Simulation summary

[DFT-r2SCAN] 3C-silicon carbide, C-site K (remark: this charge state isn't settled): nearest-neighbor K-Si distance (charge state +1) = 2.66 Å, distance of the K atom from the lattice site, charge +1 = 0.03 Å